First-principles data

We ran r2SCAN+U on Fe3CrO6 (R32) and found that its formation energy is -1.9 eV per atom.
When Y12Co7 (Im-3) is calculated with r²SCAN, the formation energy is 0.0 eV per atom.